Calculated properties

At the r2SCAN meta-GGA level, an O atom (bonded to 1 In and 3 Zn; 3.52 Å from the defect) at interstitial H (charge +1; as a hydroxyl; nearest metals Ga at 2.4 Å, Zn at 2.4 Å, Ga at 2.6 Å, In at 2.9 Å and Ga at 3.1 Å) in amorphous In-Ga-Zn-O (In:Ga:Zn = 1:3:6) (remark: not checked against measurements; a learned potential made the glass; without the cell's charged background, about 0.2 eV higher per unit of positive charge; with the core hole its sign may differ) shows an initial-state O 1s binding-energy shift (relative to its element's mean in the defect-free film) of -0.06 eV and an initial-state O 1s binding-energy shift (relative to the same atom without the defect) of 0.32 eV. At the r2SCAN meta-GGA level, an O atom (neighbours Ga at 1.87 Å (which has 5 O), Ga at 1.91 Å (4 O), In at 2.19 Å (5 O), In at 2.38 Å (6 O)) in amorphous InGaZnO4 (melt-quench model no. 3, without defects) (remark: not checked against measurements; a learned potential made the glass) shows an initial-state O 1s binding-energy shift (relative to its element's mean in the defect-free film) of 0.60 eV. At the r2SCAN meta-GGA level, an O vacancy holding two H (charge +2) in amorphous In-Ga-Zn-O (In:Ga:Zn = 5:1:3) (remark: not checked against measurements; a learned potential made the glass; without the cell's charged background, about 0.2 eV higher per unit of positive charge; with the core hole its sign may differ; some sites include a lasting rearrangement of the glass) shows an initial-state O 1s binding-energy shift (averaged over the O other than a hydroxyl's within 4 Å of the defect, relative to the same atoms without it, mean over 4 sites) of 0.14 eV, an initial-state O 1s binding-energy shift (averaged over the O other than a hydroxyl's within 4 Å of the defect, relative to the same atoms without it, lowest of 4 sites) of 0.08 eV and an initial-state O 1s binding-energy shift (averaged over the O other than a hydroxyl's within 4 Å of the defect, relative to the same atoms without it, highest of 4 sites) of 0.22 eV. At the r2SCAN meta-GGA level, an O atom (bonded to 1 In, 1 Ga and 1 Zn; 3.72 Å from the defect) at an O vacancy holding one H (charge -1; as H on metal; the missing O was bonded to 2 In and 1 Zn; nearest metals In at 1.6 Å, In at 2.1 Å, In at 2.2 Å, Zn at 2.6 Å and Zn at 3.1 Å) in amorphous In-Ga-Zn oxide (In:Ga:Zn = 3:1:1) (remark: not checked against measurements; a learned potential made the glass; it may ionize in a larger cell; metals trap two of the electrons, and in HSE06 such forms are almost never as stable as charge +1; without the cell's charged background, about 0.2 eV higher per unit of positive charge; with the core hole its sign may differ) shows an initial-state O 1s binding-energy shift (relative to its element's mean in the defect-free film) of -0.49 eV and an initial-state O 1s binding-energy shift (relative to the same atom without the defect) of 0.01 eV. According to r2SCAN meta-GGA, an O atom (bonded to 2 Ga and 1 Zn; 3.01 Å from the defect) at an O vacancy holding one H (charge -1; as H on metal; the missing O was bonded to 3 Ga; nearest metals Ga at 1.4 Å, Ga at 1.6 Å, Ga at 2.2 Å, Ga at 3.4 Å and Zn at 3.4 Å) in amorphous Ga-Zn-O with Ga:Zn = 2:1 (remark: not checked against measurements; a learned potential made the glass; metals trap two of the electrons, and in HSE06 such forms are almost never as stable as charge +1; without the cell's charged background, about 0.2 eV higher per unit of positive charge; with the core hole its sign may differ) has an initial-state O 1s binding-energy shift (relative to its element's mean in the defect-free film) of -0.79 eV and an initial-state O 1s binding-energy shift (relative to the same atom without the defect) of -0.27 eV. At the r2SCAN meta-GGA level, an O atom (bonded to 1 In, 1 Ga and 1 Zn; 3.58 Å from the defect) at an O vacancy (charge 0; the missing O was bonded to 2 In and 2 Zn; nearest metals In at 1.7 Å, In at 2.2 Å, Zn at 2.2 Å, Zn at 2.6 Å and In at 3.4 Å) in amorphous In-Ga-Zn-O (In:Ga:Zn = 4:2:3) (remark: not checked against measurements; a learned potential made the glass; with the core hole its sign may differ) shows an initial-state O 1s binding-energy shift (relative to its element's mean in the defect-free film) of -0.28 eV and an initial-state O 1s binding-energy shift (relative to the same atom without the defect) of -0.31 eV. According to r2SCAN meta-GGA, an O atom (bonded to 3 Ga; 3.02 Å from the defect) at interstitial H (charge -1; as H on metal; nearest metals Ga at 1.6 Å, Zn at 1.8 Å, Ga at 3.0 Å, Ga at 3.3 Å and Zn at 3.4 Å) in amorphous In-Ga-Zn-O (In:Ga:Zn = 1:3:2) (remark: not checked against measurements; a learned potential made the glass; usually not the lowest form at this charge; without the cell's charged background, about 0.2 eV higher per unit of positive charge; with the core hole its sign may differ) has an initial-state O 1s binding-energy shift (relative to its element's mean in the defect-free film) of 0.28 eV and an initial-state O 1s binding-energy shift (relative to the same atom without the defect) of -0.09 eV. At the r2SCAN meta-GGA level, an O atom (bonded to 4 In; 2.94 Å from the defect) at interstitial H (charge -1; as H on metal; nearest metals In at 1.8 Å, In at 1.9 Å, In at 3.2 Å, In at 3.3 Å and In at 3.4 Å) in amorphous In2O3 (remark: not checked against measurements; a learned potential made the glass; usually not the lowest form at this charge; includes a lasting rearrangement of the glass; without the cell's charged background, about 0.2 eV higher per unit of positive charge; with the core hole its sign may differ) shows an initial-state O 1s binding-energy shift (relative to its element's mean in the defect-free film) of -0.01 eV and an initial-state O 1s binding-energy shift (relative to the same atom without the defect) of -0.50 eV. According to r2SCAN meta-GGA, an O atom (bonded to 2 Ga and 2 Zn; 3.14 Å from the defect) at an O vacancy holding one H (charge +1; as H on metal; the missing O was bonded to 2 Ga and 1 Zn; nearest metals Ga at 1.8 Å, Zn at 1.9 Å, Ga at 2.6 Å, Ga at 2.7 Å and Ga at 3.7 Å) in amorphous In-Ga-Zn-O (In:Ga:Zn = 2:1:1) (remark: not checked against measurements; a learned potential made the glass; without the cell's charged background, about 0.2 eV higher per unit of positive charge; with the core hole its sign may differ) has an initial-state O 1s binding-energy shift (relative to its element's mean in the defect-free film) of 0.43 eV and an initial-state O 1s binding-energy shift (relative to the same atom without the defect) of -0.06 eV. According to r2SCAN meta-GGA, an O atom (bonded to 1 In, 1 Ga and 1 Zn; 2.97 Å from the defect) at interstitial H (charge +1; as a hydroxyl; nearest metals Ga at 2.5 Å, Zn at 2.6 Å, Zn at 2.6 Å, Ga at 2.7 Å and In at 2.7 Å) in amorphous In-Ga-Zn-O (In:Ga:Zn = 1:1:2) (remark: not checked against measurements; a learned potential made the glass; without the cell's charged background, about 0.2 eV higher per unit of positive charge; with the core hole its sign may differ) has an initial-state O 1s binding-energy shift (relative to its element's mean in the defect-free film) of -0.10 eV and an initial-state O 1s binding-energy shift (relative to the same atom without the defect) of 0.11 eV. At the r2SCAN meta-GGA level, an O atom (bonded to 4 In; 3.32 Å from the defect) at interstitial H (charge +1; as a hydroxyl; nearest metals In at 2.5 Å, In at 2.6 Å, In at 2.8 Å, In at 2.9 Å and In at 2.9 Å) in amorphous In-Ga-Zn-O (In:Ga:Zn = 10:1:1) (remark: not checked against measurements; a learned potential made the glass; the structure isn't a minimum in HSE06; includes a lasting rearrangement of the glass; without the cell's charged background, about 0.2 eV higher per unit of positive charge; with the core hole its sign may differ) shows an initial-state O 1s binding-energy shift (relative to its element's mean in the defect-free film) of -0.02 eV and an initial-state O 1s binding-energy shift (relative to the same atom without the defect) of 0.18 eV. At the r2SCAN meta-GGA level, an O atom (bonded to 2 In and 2 Zn; 3.02 Å from the defect) at an O vacancy holding one H (charge -1; as H on metal; the missing O was bonded to 1 In, 1 Ga and 1 Zn; nearest metals Ga at 1.8 Å, Zn at 2.0 Å, In at 2.5 Å, Zn at 3.0 Å and Zn at 3.3 Å) in amorphous In-Ga-Zn-O (In:Ga:Zn = 2:1:2) (remark: not checked against measurements; a learned potential made the glass; it may ionize in a larger cell; metals trap two of the electrons, and in HSE06 such forms are almost never as stable as charge +1; includes a lasting rearrangement of the glass; without the cell's charged background, about 0.2 eV higher per unit of positive charge; with the core hole its sign may differ) shows an initial-state O 1s binding-energy shift (relative to its element's mean in the defect-free film) of 0.12 eV and an initial-state O 1s binding-energy shift (relative to the same atom without the defect) of -0.03 eV. At the r2SCAN meta-GGA level, an O atom (bonded to 3 In and 1 Zn; 2.99 Å from the defect) at an O vacancy holding one H (charge +1; as H on metal; the missing O was bonded to 2 In and 1 Zn; nearest metals In at 2.0 Å, Zn at 2.1 Å, In at 2.2 Å, In at 3.1 Å and Zn at 3.7 Å) in amorphous In-Zn-O with In:Zn = 1:1 (remark: not checked against measurements; a learned potential made the glass; without the cell's charged background, about 0.2 eV higher per unit of positive charge; with the core hole its sign may differ) shows an initial-state O 1s binding-energy shift (relative to its element's mean in the defect-free film) of 0.03 eV and an initial-state O 1s binding-energy shift (relative to the same atom without the defect) of 0.21 eV. According to r2SCAN meta-GGA, an O atom (bonded to 2 In and 1 Ga; 3.49 Å from the defect) at an O vacancy holding two H (charge +2; as one H on metal and a hydroxyl; the missing O was bonded to 1 In and 2 Ga; nearest metals In at 2.0 Å, Ga at 2.2 Å, Ga at 2.2 Å, Ga at 3.2 Å and In at 3.3 Å) in amorphous In-Ga oxide (In:Ga = 1:1) (remark: not checked against measurements; a learned potential made the glass; the structure isn't a minimum in HSE06; without the cell's charged background, about 0.2 eV higher per unit of positive charge; with the core hole its sign may differ) has an initial-state O 1s binding-energy shift (relative to its element's mean in the defect-free film) of 0.23 eV and an initial-state O 1s binding-energy shift (relative to the same atom without the defect) of 0.09 eV. According to r2SCAN meta-GGA, an O atom (bonded to 3 Ga; 3.83 Å from the defect) at interstitial H (charge -1; as a hydroxyl; nearest metals Ga at 2.4 Å, Ga at 2.7 Å, In at 2.7 Å, Ga at 2.9 Å and Ga at 3.6 Å) in amorphous In-Ga oxide (In:Ga = 1:5) (remark: not checked against measurements; a learned potential made the glass; metals trap two of the electrons, and in HSE06 such forms are almost never as stable as charge +1; includes a lasting rearrangement of the glass; without the cell's charged background, about 0.2 eV higher per unit of positive charge; with the core hole its sign may differ) has an initial-state O 1s binding-energy shift (relative to its element's mean in the defect-free film) of 0.23 eV and an initial-state O 1s binding-energy shift (relative to the same atom without the defect) of -0.01 eV. At the r2SCAN meta-GGA level, an O atom (bonded to 2 In and 2 Zn; 2.45 Å from the defect) at interstitial H (charge +1; as a hydroxyl; nearest metals Zn at 2.5 Å, Zn at 2.6 Å, In at 2.6 Å, In at 2.6 Å and Zn at 2.8 Å) in amorphous In-Zn-O with In:Zn = 1:2 (remark: not checked against measurements; a learned potential made the glass; without the cell's charged background, about 0.2 eV higher per unit of positive charge; with the core hole its sign may differ) shows an initial-state O 1s binding-energy shift (relative to its element's mean in the defect-free film) of 0.10 eV and an initial-state O 1s binding-energy shift (relative to the same atom without the defect) of 0.16 eV.